DFT results

HSE run on Ca2Zr5O12 (P-1, No. 2) finished: theoretical band gap = 5.56 eV
r²SCAN run on Co6Ga5Ge2 (R-3m, No. 166) finished: E_form = -0.11 eV per atom